Task: estimate the r²SCAN result for hexagonal LuIr3B2 in P6/mmm.
Answer: net magnetization 0.00 μ_B/atom

Task: estimate the r²SCAN result for tetragonal SrBrCl in P4/nmm.
Answer: atomic volume 28.7 Å³ per atom

Q: What does r²SCAN+rVV10 give for orthorhombic Ba2ZnSb2 in Ibam (remark: without LO-TO splitting)?
A: The maximum zone-center phonon frequency (no LO-TO splitting) is 171 cm-1.

Q: What does PBEsol, quasi-harmonic to first order give for rhombohedral ordered YThSb0.5As1.5 in R-3m?
A: The mean linear thermal expansivity at room temperature calculated with the PBEsol functional is 8.5 10⁻⁶/K, the average α_L (PBEsol, 300–1000 K) is 8.8 10⁻⁶/K and the GGA-PBEsol mean Grüneisen coefficient at room temperature is 1.46.

Task: estimate the GGA-PBEsol result for LiSr2Rh in Fm-3m.
Answer: atomic volume 25.6 Å³ per atom

Task: estimate the r²SCAN result for cubic NaCaHg2 in Fm-3m.
Answer: electron-phonon resistivity at 300 K 19.9 micro-ohm cm

Q: What does r²SCAN with independent particles and HSE06's gap, at 589 nm give for baddeleyite-type ScOF (gap: HSE06, wavelength: 589, thickness: 500)?
A: The refractive index n at 589 nm (below the direct band gap) is 1.84 and the birefringence Δn at 589 nm for a photon energy below the direct gap is 0.114.

Task: estimate the r²SCAN+rVV10 result for Sn2TeSe3 in C2/m.
Answer: theoretical Kane energy at the minimum direct band gap 0.13 eV and theoretical optical absorption edge minus bandgap 0.42 eV